Calculations on TaTiC2 in P-6m2 with DFT (PBEsol) yield a heat of formation of -0.6 eV/atom.

In the lab, CdSe (F-43m) shows a band gap of 1.7 eV (zincblende, 300 K). Calculations on cubic CdSe in F-43m with DFT (PBEsol) yield a computed minimum direct energy gap of 0.446 eV.